First-principles data

Ga2SeS [P-3m1] by vdW-DF3-opt2 -> vacuum level offset ΔE_vac between the two sides of an isolated layer 0.24 eV
Sb3AsTe6 [Cm] by r2SCAN+D4 -> vacuum level offset ΔE_vac between the two sides of an isolated layer 0.01 eV
HfSe3 [P2_1/m] by r2SCAN+rVV10 -> vacuum level offset ΔE_vac between the two sides of an isolated layer 0.00 eV
Sb2OS2 [P4/nmm] by r2SCAN+rVV10 -> vacuum level offset ΔE_vac between the two sides of an isolated layer 0.00 eV
Y2Te2Se [R-3m] by r2SCAN+rVV10 -> vacuum level offset ΔE_vac between the two sides of an isolated layer 0.00 eV